[r²SCAN+rVV10] glassy (SiO2)0.638(Al2O3)0.227(MgO)0.135 (remark: a learned potential made the glass): mass per unit volume = 2.623 g/cm3, E = 86.6 GPa, mean coordination of the cations = 4.20, average bond length d_avg = 1.738 Å, energy of formation ΔEf = -3.03 eV/atom
[r2SCAN] amorphous Si77Y18Al5 oxynitride with 37% N (remark: a learned potential made the glass): calculated electronic gap counting tail states = 3.54 eV
[r²SCAN+rVV10] glassy (SiO2)0.695(Al2O3)0.198(SrO)0.108 (remark: a learned potential made the glass): mass per unit volume = 2.728 g/cm3, E = 84.8 GPa, mean coordination of the cations = 4.38, average bond length d_avg = 1.824 Å, energy of formation ΔEf = -3.09 eV/atom
[r²SCAN+rVV10] glassy (Al2O3)0.235(HfO2)0.407(MgO)0.358 (remark: a learned potential made the glass): mass per unit volume = 5.755 g/cm3, E = 145 GPa, mean coordination of the cations = 5.27, average bond length d_avg = 1.987 Å, energy of formation ΔEf = -3.34 eV/atom
[r²SCAN+rVV10] glassy (Nb2O5)0.597(TiO2)0.319(Ta2O5)0.084 (remark: a learned potential made the glass): mass per unit volume = 4.476 g/cm3, E = 74.0 GPa, mean coordination of the cations = 5.58, average bond length d_avg = 1.952 Å, energy of formation ΔEf = -2.93 eV/atom
[r²SCAN+rVV10] glassy (SnO2)0.7(HfO2)0.3 (remark: a learned potential made the glass): mass per unit volume = 7.369 g/cm3, E = 127 GPa, mean coordination of the cations = 6.11, average bond length d_avg = 2.082 Å, energy of formation ΔEf = -2.31 eV/atom
[r²SCAN with HSE06's shift] glassy (SiO2)0.758(Al2O3)0.149(Y2O3)0.093 (remark: a learned potential made the glass): calculated Tauc band gap = 6.53 eV, n at 633 nm = 1.591
[r²SCAN with HSE06's shift] glassy In18Sb20Te62 (remark: a learned potential made the glass; this method failed a lab check: Tauc gap, between like materials): calculated Tauc band gap = 0.828 eV